Computed values

r2SCAN run on Fe5Ga3 (Cmmm, #65), Ru_Fe defect (site 1 of 3), 20% Ru (remark: doubtful) finished: cell length b = 7.578 Å
PBEsol run on CuAs3O8 (C2/m, #12), Hg_Cu defect, 1 in 4 (remark: doubtful) finished: cell length b = 5.358 Å, c = 7.381 Å, average bond length at the dopant site (2 nearest neighbors) = 2.026 Å, relative change in volume per atom = 1.744 %